Calculated properties

formula  space group  system  theory  work function Φ [eV]
cubic Pt2Al  Fm-3m  (331) surface plane  r2SCAN  5.2
tetragonal BiZr2O2  I4/mmm  (001) surface plane  r2SCAN  5.1
tetragonal Pd5Au2O8  P41212  (101) surface plane  PBEsol  5.8
tetragonal ScHf2ZrN4  P4/mmm  (111) surface plane  r2SCAN  2.3
ζ-Ti4N3  -  (10-17) surface plane  r2SCAN  3.4
antiperovskite Ba3SnO  Pm-3m  (110) surface plane  r²SCAN+rVV10  1.7
tetragonal Pd5GeSb  P4/mmm  (113) surface plane  r²SCAN+rVV10  4.8
tetragonal YPt2Be2  I4/mmm  (103) surface plane  LDA  4.4